First-principles data

With r2SCAN+U, we obtain for V₂TaO₆ (P1) an energy of formation of -2.7 eV per atom. Calculations on PtRb₂As (Cmcm) with r2SCAN+rVV10 yield an energy of formation of -0.5 eV per atom. With r2SCAN+rVV10, we obtain for K3Tl2AgI6 (C2/m) an energy of formation of -1.1 eV per atom. With r2SCAN+rVV10, we obtain for BaCaSe2 (P4/nmm) an energy of formation of -2.3 eV per atom. With r2SCAN+rVV10, we obtain for SrAsSe₂F (P4/nmm) an energy of formation of -1.8 eV per atom. Calculations on Sn₃Rh₂NiScLa₂ (Amm2) with r²SCAN yield an energy of formation of -0.8 eV per atom. With r²SCAN, we obtain for Al₆AuPd₅ (Cmmm) an energy of formation of -0.8 eV per atom. Calculations on C₁₆H₁₅NO₃ (P-1) with r2SCAN+rVV10 yield an energy of formation of -0.1 eV per atom. With r²SCAN, we obtain for Zr₂GeSi (Amm2) an energy of formation of -0.9 eV per atom. With r²SCAN, we obtain for Ba2Au4ZnIn3 (P-4m2) an energy of formation of -0.6 eV per atom. With r²SCAN, we obtain for OsMnEuP₂ (I-4m2) an energy of formation of -0.9 eV per atom. With r2SCAN+rVV10, we obtain for CdPb₂BaBr₈ (P2/m) an energy of formation of -1.3 eV per atom. With r2SCAN+rVV10, we obtain for Bi₂OS₂ (Ibam) an energy of formation of -0.7 eV per atom. Calculations on Zr2Ni4AlSb (P-3m1) with r²SCAN yield an energy of formation of -0.6 eV per atom. Calculations on RaMn(PO4)2 (C2/m) with r2SCAN+U yield an energy of formation of -2.6 eV per atom. With r²SCAN, we obtain for Rh₄MnTi₅ (P4/mmm) an energy of formation of -0.7 eV per atom.